Calculated properties

We ran HSE06 on Y_Li in ferroelectric lithium metatantalate (R3c, #161) (remark: this charge state isn't settled) and found that its nearest-neighbour Y–O distance, charge state +2 is 2.15 angstrom and its magnitude of the Y displacement from its lattice site for defect charge +2 is 0.32 angstrom.
When Y_Ti in rhombohedral lead zirconate titanate 50/50 (Pb2ZrTiO6) (R3m, #160) is calculated with r2SCAN (remark: this charge state isn't settled), the nearest-neighbour Y–O distance, charge state 0 is 2.17 angstrom, the magnitude of the Y displacement from its lattice site for defect charge 0 is 0.04 angstrom, the nearest-neighbour Y–O distance, charge state -1 is 2.14 angstrom and the magnitude of the Y displacement from its lattice site for defect charge -1 is 0.02 angstrom.